r2SCAN+D3(BJ) gives a sheet of P2S3 (Pmn21) (1 layer) (remark: doubtful) a hole conductivity effective mass (directional harmonic mean) of 1.557 mₑ.

rev-vdW-DF2 predicts that CuAg₃N₄C₄O₄ (P1̄) (remark: doubtful) has a hole conductivity effective mass (directional harmonic mean) of 1.029 mₑ.